First-principles data

| Crystal | System | Theory | Remark | Result |
|---|---|---|---|---|
| fluorinated In2O3(111) surface of the bixbyite phase at a F coverage of 3.4 nm⁻² | ligand transfer F* + GaCl3 → Cl* + GaFCl2, which hands Cl to a top In atom (originally bonded to 3 O and 3 F), 1.78 nm² cell | RPBE//r2SCAN+rVV10 | r2SCAN+rVV10 missed its lab check on barriers; a higher saddle may lie on the way | E_TS − E_separated reactants 0.82 eV; reverse barrier from the adsorbed products 1.55 eV |
| amorphous silicon oxycarbide with 9% C and no H (modelled as Si42C10O64) | reaction Si-C + HCl → Si-Cl + H-C of one molecule with one Si-C bond, at one 1.88 Å bond picked for a low transition state, with the attacked Si bonded to 2 O and 2 C, and the leaving C to 4 Si at angles of 87°, 109° and 139° to the bond | rev-vdW-DF2 on r2SCAN+rVV10 geometries | barely checked against measurements; the glass is a bond-switching model; probably about 0.2 eV too low, to judge by coupled cluster on molecules | energy of the activated complex relative to the free gas and the bare glass 1.38 eV; E_a (from the molecule's lowest state next to the bond) 1.78 eV |
| Si52N56H16 model of Si-rich a-SiN:H with 13% hydrogen content | reaction Si-H + HCl → Si-Cl + H2 of one molecule with one Si-H bond, mean over 3 typical bonds | PBE0-D3(BJ) on r2SCAN+rVV10 geometries | barely checked against measurements; the glass is a bond-switching model; probably about 0.2 eV too low, to judge by coupled cluster on molecules; many such bonds gave no path; at some sites a higher saddle may lie on the way | energy of the activated complex relative to the free gas and the bare glass 1.36 eV; E_a (from the molecule's lowest state next to the bond) 1.48 eV |
| amorphous SiOₓ with x = 1.5 (modelled as Si44O66) | reaction Si-Si + HCl → Si-Cl + H-Si of one molecule with one Si-Si bond, at one 2.42 Å bond picked for a low product, with the attacked Si bonded to 2 O and 2 Si, and the leaving Si to 2 O and 2 Si at angles of 102°, 111° and 117° to the bond | PBE0-D3(BJ) on r2SCAN+rVV10 geometries | barely checked against measurements; the glass is a bond-switching model; other bonds change too; probably about 0.2 eV too low, to judge by coupled cluster on molecules; the highest of 3 saddles | energy of the activated complex relative to the free gas and the bare glass 1.64 eV; E_a (from the molecule's lowest state next to the bond) 1.80 eV |
| amorphous GeSe2 | reaction Ge-Se + H2S → Ge-SH + H-Se of one molecule with one Ge-Se bond, at one 2.36 Å bond picked as typical, with the attacked Ge bonded to 4 Se, and the leaving Se to 2 Ge at an angle of 102° to the bond | r2SCAN+rVV10 | barely checked against measurements; a learned potential made the glass; probably about 0.2 eV too low, to judge by coupled cluster on molecules | energy of the activated complex relative to the free gas and the bare glass 1.00 eV; E_a (from the molecule's lowest state next to the bond) 0.57 eV |
| non-crystalline TiSi2O6 | reaction Si-O + H2O → Si-OH + H-O of one molecule with one Si-O bond, mean over 3 typical bonds | r2SCAN+rVV10 | barely checked against measurements; a learned potential made the glass; probably about 0.2 eV too low, to judge by coupled cluster on molecules; the search is unsure in glasses with a metal; at some sites the attacked bond doesn't fully break; at some sites a higher saddle may lie on the way | energy of the activated complex relative to the free gas and the bare glass 1.06 eV |
| Si32P4O74 supercell representing PSG with Si/P = 8 | reaction P=O + H2 → P(H)-OH of one molecule with one P=O bond, lowest found in a search over such bonds | PBE0-D3(BJ) on r2SCAN+rVV10 geometries | barely checked against measurements; the glass is a bond-switching model; probably about 0.2 eV too low, to judge by coupled cluster on molecules | energy of the activated complex relative to the free gas and the bare glass 1.54 eV |
| non-crystalline HfSiO4 | reaction Si-O + CH3OH → Si-OCH3 + H-O of one molecule with one Si-O bond, at one 1.62 Å bond picked as typical, with the attacked Si bonded to 4 O, and the leaving O to 2 Si at an angle of 133° to the bond | rev-vdW-DF2 on r2SCAN+rVV10 geometries | barely checked against measurements; a learned potential made the glass; probably about 0.2 eV too low, to judge by coupled cluster on molecules; the search is unsure in glasses with a metal | energy of the activated complex relative to the free gas and the bare glass 1.88 eV; E_a (from the molecule's lowest state next to the bond) 0.64 eV |